Simulation summary

C16H20Te2 (space group P-1) by DD-PBE0 -> calculated electronic band gap 3.83 eV